Q: What does r2SCAN give for tetragonal AlV₃ (space group P4/mmm, No. 123) (remark: without LO-TO splitting)?
A: The highest phonon wavenumber at q = 0 (without LO–TO splitting) is 336 cm^-1.

Task: estimate the r2SCAN result for cubic ZnAgAuHf (space group F4̄3m, No. 216) (remark: without LO-TO splitting).
Answer: highest phonon wavenumber at q = 0 (without LO–TO splitting) 140 cm^-1

Task: estimate the PET-OMAD-S (machine-learned potential) result for Li2HgSnSSe3 (space group Cm) (remark: without LO-TO splitting).
Answer: highest phonon wavenumber at q = 0 (without LO–TO splitting) 385 cm^-1

Q: What does PET-OMAD-S+D3(BJ) (machine-learned potential) give for BeCd3SeTe3 (space group P3m1) (remark: without LO-TO splitting)?
A: The highest phonon wavenumber at q = 0 (without LO–TO splitting) is 463 cm^-1.

Q: What does HSE06 give for hexagonal Hf₂GeN (space group P6₃/mmc, No. 194) (remark: without LO-TO splitting)?
A: The highest phonon wavenumber at q = 0 (without LO–TO splitting) is 543 cm^-1.

Q: What does PBEsol give for rhombohedral Mn₃CrHf₂ (space group R3̄m, No. 166) (uniaxial strain ∥ [11̄00]: +1.5%) (remark: without LO-TO splitting)?
A: The highest phonon wavenumber at q = 0 (without LO–TO splitting) is 348 cm^-1.

Task: estimate the r2SCAN result for rhombohedral Pb₅C₂Ge₂Sn (space group R3m, No. 160) (remark: without LO-TO splitting).
Answer: highest phonon wavenumber at q = 0 (without LO–TO splitting) 507 cm^-1

Task: estimate the SevenNet-l3i5 (machine-learned potential) result for tetragonal CuPb₂O₂F₂ (space group I4/mmm, No. 139) (same cell size and shape as Ba₂CuO₂F₂) (remark: without LO-TO splitting).
Answer: highest phonon wavenumber at q = 0 (without LO–TO splitting) 496 cm^-1

Task: estimate the HSE06 result for Ta2O5 (space group Cmmm) (at 3 GPa) (remark: without LO-TO splitting).
Answer: highest phonon wavenumber at q = 0 (without LO–TO splitting) 885 cm^-1

Task: estimate the PBEsol result for cubic ZnPd₃ (space group Pm3̄m, No. 221) ((001)-plane biaxial strain: +0.75%) (remark: without LO-TO splitting).
Answer: highest phonon wavenumber at q = 0 (without LO–TO splitting) 230 cm^-1

Q: What does PBEsol give for tetragonal Al₄GaN₂P₃ (space group I4̄m2, No. 119) (remark: without LO-TO splitting)?
A: The highest phonon wavenumber at q = 0 (without LO–TO splitting) is 579 cm^-1.

Task: estimate the PBEsol result for tetragonal BeK₂GeTe₄ (space group I4̄, No. 82) ((001)-plane biaxial strain: +2%) (remark: without LO-TO splitting).
Answer: highest phonon wavenumber at q = 0 (without LO–TO splitting) 446 cm^-1

Q: What does LDA give for tetragonal ordered Ba₀.₂₅Ca₀.₇₅S (space group P4/mmm, No. 123) (remark: without LO-TO splitting)?
A: The highest phonon wavenumber at q = 0 (without LO–TO splitting) is 297 cm^-1.

Task: estimate the PBEsol result for tetragonal Au₃HgY₂Mg₂ (space group I4mm, No. 107) (remark: without LO-TO splitting).
Answer: highest phonon wavenumber at q = 0 (without LO–TO splitting) 229 cm^-1

Q: What does PBEsol give for tetragonal AlNaO₂ (space group I4̄2d, No. 122) (same cell size and shape as NaGaO₂) (remark: without LO-TO splitting)?
A: The highest phonon wavenumber at q = 0 (without LO–TO splitting) is 763 cm^-1.

Task: estimate the rev-vdW-DF2 result for rhombohedral Pt₂HfTe₆ (space group R3̄, No. 148) (remark: without LO-TO splitting).
Answer: highest phonon wavenumber at q = 0 (without LO–TO splitting) 172 cm^-1